First-principles data

compound; symmetry; system; functional; remark; result
an isolated pair of neutral V and Ta atoms; -; lowest electronic state found, positive if the Ta end is positive; scalar-relativistic r2SCAN; -; "dipole moment with the atoms 0.7 Å apart -2.10 D; dipole moment with the atoms 0.8 Å apart -0.68 D; dipole moment with the atoms 0.9 Å apart -0.23 D; dipole moment with the atoms 1 Å apart -0.13 D; dipole moment with the atoms 1.1 Å apart -0.15 D; dipole moment with the atoms 1.2 Å apart -0.20 D"
a-Al2O3 (7.2 OH/nm²); -; reaction O-H* + SiMe2(nOct)(NMe2) → O-SiMe2(nOct)* + HNMe2 (SiMe2(nOct)(NMe2) = (dimethylamino)dimethyl(octyl)silane), 2.22 nm² cell, gas at 10 Pa; transition-state theory on ωB97M-V//r2SCAN+rVV10; "r2SCAN+rVV10 missed its lab check on sticking probabilities; a lower path may exist; crowded by its periodic images; one patch of a glass that a learned potential made; the slab has a lower form"; "Arrhenius activation energy of the reaction from the adsorbed state at 250 °C 1.34 eV; log10 of the first-order rate constant for reaction of the adsorbed species, in s⁻¹, at 250 °C 0.1"
vacant O site near the boundary between HfO2/SiO2 and a Si0.75Ge0.25(001) layer constrained to the in-plane Si lattice constant; -; 0.7 Å into the amorphous SiO2 from interface 1, the upper (001) face of Si0.75Ge0.25 against SiO2, total charge +1, reaction: among the atoms of Si-H-Si, a step that breaks Si-H and forms Si-Si and O-H; r2SCAN; "one path at one site in one model; a more direct path may be much lower; the products have a lower arrangement; not checked against measurements"; energy of the transition state relative to the final state 1.30 eV
amorphous In-Ga-O with In:Ga = 1:5; -; "Ga atom (with a share of the trapped electrons; neighbours O at 1.91, 1.92 and 1.96 Å; nearest metal Ga at 2.57 Å; 1.44 Å from the defect) at an O vacancy (charge 0; the missing O was bonded to 3 Ga; nearest metals Ga at 1.4 Å, Ga at 1.5 Å, Ga at 2.3 Å, Ga at 2.7 Å and Ga at 3.4 Å)"; HSE06 on r2SCAN geometries; "such values missed their lab check; a learned potential made the glass; includes a lasting rearrangement of the glass; the sign means little, as η is near 1"; "C_Q(⁷¹Ga) -17.1 MHz; electric field gradient asymmetry parameter 0.89"
gaseous ZrI3; -; 10 Pa in 100 Pa of N2; unimolecular rate theory on ωB97M-V//PBE0-D3(BJ); "this method missed its lab check on main-group rates; a ground state's spin is unsure"; "upper-limit log10 k_tot (k_tot in s⁻¹), single-step unimolecular dissociation, all channels, 100 °C -33.7; upper-limit log10 k_tot (k_tot in s⁻¹), single-step unimolecular dissociation, all channels, 200 °C -23.9; upper-limit log10 k_tot (k_tot in s⁻¹), single-step unimolecular dissociation, all channels, 300 °C -17.7; upper-limit log10 k_tot (k_tot in s⁻¹), single-step unimolecular dissociation, all channels, 400 °C -13.3"
H/Si(111) at a coverage of one H on every top-layer Si atom; -; etch step (*Si)3Si(NH2) + HCl(g) → (*Si)2SiCl(NH2) + *SiH (HCl breaking the Si-Si back bond), 1.15 nm² cell; HSE06-D3(BJ)//r2SCAN+rVV10; not checked against measurements; "adsorption energy of the pre-reaction complex (negative if exothermic) -0.39 eV; E_rxn (product minus isolated reactants) 0.09 eV"
the gas-phase dissociative ionization e⁻ + Mg(iPr-amd)2 → Mg(iPr-amd) + iPr-amd⁺ (rearranged) + 2 e⁻; -; iPr-amd: N,N'-diisopropylacetamidinato; B2GP-PLYP-D3(BJ)//ωB97X-D3(BJ); not checked against measurements; thermochemical threshold Eth(0 K) 10.13 eV
zinc-blende AlP; F-43m; H on P's site, charge +2, H relaxed off the site; HSE06; -; "minimum principal value of the onsite force-constant tensor Φii of the hydrogen atom 1.8 eV/Å²; middle eigenvalue of the on-site force-constant matrix of H 2.1 eV/Å²; largest eigenvalue of the on-site force-constant matrix of H 2.6 eV/Å²"
the reaction CH2CCH2* → CH2CCH* + H* on Mo(111); -; -; r2SCAN+rVV10//rev-vdW-DF2; not checked against measurements; energy of reaction with all species adsorbed separately -0.90 eV
Si(CH3)(OC(CH3)(CHC(CH3)(O))) adsorbate on the (111) surface of copper; -; -; rev-vdW-DF2; -; "shortest adsorbate-to-substrate Si–Cu bond distance 2.31 angstrom; shortest adsorbate-to-substrate O–Cu bond distance 2.21 angstrom; C–Si bond length in the adsorbate 1.89 angstrom; Si–O bond length in the adsorbate 1.72 angstrom; longest O–C bond in the adsorbed species 1.34 angstrom; r_max(C–C), adsorbate-internal bonds 1.51 angstrom"
a-Ta2O5 (4.7 OH/nm²); -; "reaction O-[C3H9Si]* + MoO2Cl2 → O-MoOCl2(O[C3H9Si])* at a full inhibitor layer of (dimethylamino)trimethylsilane (bound by SiMe3(NMe2) + H* → SiC3H9* + C2H7N; 3.9 per nm²), 1.27 nm² cell"; rev-vdW-DF2//r2SCAN+rVV10; "not checked against measurements; one patch of a glass that a learned potential made; the slab has a lower form"; "transition-state energy referenced to the reactants at infinite separation 2.08 eV; activation barrier from the adsorbed state 2.43 eV; ΔEr for forming the adsorbed products from the non-interacting reactants 0.59 eV"
first transition state in the aqueous cleavage of the Si-N bond of Si(OH)2F-NHSiH3 (a cluster model of silicon nitride) by acid hydrolysis with H3O⁺; -; "3 further explicit waters, etchant at 1 mol/L, associative path; at this point: Si-O forms"; B3LYP-D4/C-PCM; -; "d(Si–N) for the bond to the leaving group 1.862 angstrom; magnitude of the imaginary wavenumber 116 cm^-1; Si-O distance (forming bond) 2.388 angstrom; angle between the forming bond and the leaving-group bond 175 degrees"